DFT results

| Formula | Symmetry | System | experimental value | Method | Result |
|---|---|---|---|---|---|
| Ag4SrSe2I2 | P4/mmm | - | - | DFT (PBEsol) | softest optical mode frequency at q = 0 (negative if unstable) -47.55 cm⁻¹ |
| tetragonal AgI | - | -1.5% biaxial strain in the (001) plane | - | PBE+D3(BJ) | softest optical mode frequency at q = 0 (negative if unstable) 44.28 cm⁻¹ |
| ordered Ge<sub>0.25</sub>Si<sub>0.75</sub> | P-4m2 | - | - | GFN1-xTB (tight binding) | softest optical mode frequency at q = 0 (negative if unstable) 101.0 cm⁻¹ |
| monoclinic HfO2 | P21/c | - | - | PET-MAD-S 1.6 (machine-learned potential) | softest optical mode frequency at q = 0 (negative if unstable) 102.3 cm⁻¹ |
| half-Heusler ZrNiGe | F-43m | - | - | DFT (PBE) | softest optical mode frequency at q = 0 (negative if unstable) 208.7 cm⁻¹ |
| Cr2Tl | I4/mmm | +1.5% uniaxial strain along [001] | - | DFT (PBE) | softest optical mode frequency at q = 0 (negative if unstable) 108.3 cm⁻¹ |
| Sr2ScTaO6 | P4/mmm | - | - | PET-OMAD-S (machine-learned potential) | softest optical mode frequency at q = 0 (negative if unstable) 34.09 cm⁻¹ |
| TlBiW<sub>2</sub>O<sub>6</sub> | Pmm2 | - | - | PET-OMat-S (machine-learned potential) | softest optical mode frequency at q = 0 (negative if unstable) 16.45 cm⁻¹ |
| ordered Na<sub>0.5</sub>Li<sub>2.5</sub>P | P3m1 | -2% biaxial strain in the (0001) plane | - | DFT (PBEsol) | softest optical mode frequency at q = 0 (negative if unstable) 119.7 cm⁻¹; average high-frequency dielectric constant 6.929; direction-averaged n(0) 2.632 |
| rutile TiO2 | P42/mnm | +1% biaxial strain in the (001) plane | unstrained TiO2 (rutile, P42/mnm): electronic permittivity = 7.37 (weighted mean over directions), refractive index = 2.9 (larger of the two principal indices) | r2SCAN meta-GGA | softest optical mode frequency at q = 0 (negative if unstable) 25.52 cm⁻¹; average high-frequency dielectric constant 6.952; direction-averaged n(0) 2.637 |
| Sc<sub>2</sub>O<sub>3</sub> | R-3c | -1% uniaxial strain along [1-100] | - | rigid-ion Morse (force field) | softest optical mode frequency at q = 0 (negative if unstable) 259.5 cm⁻¹ |
| ordered W<sub>0.5</sub>Mo<sub>0.5</sub>Co<sub>3</sub> | P-6m2 | - | - | PET-OMat-S (machine-learned potential) | softest optical mode frequency at q = 0 (negative if unstable) 119.4 cm⁻¹ |
| YAlO<sub>3</sub> | R3m | - | - | DFT (PBE) | softest optical mode frequency at q = 0 (negative if unstable) 194.0 cm⁻¹ |
| Al8P3NAs4 | R3m | - | - | MACE-MPA-0 (machine-learned potential) | softest optical mode frequency at q = 0 (negative if unstable) 71.59 cm⁻¹ |
| YTiFe<sub>4</sub> | F-43m | - | - | PET-OMat-S (machine-learned potential) | softest optical mode frequency at q = 0 (negative if unstable) 158.0 cm⁻¹ |
| Fe<sub>5</sub>NiSnGe | Amm2 | - | - | PET-OMat-S (machine-learned potential) | softest optical mode frequency at q = 0 (negative if unstable) 76.42 cm⁻¹ |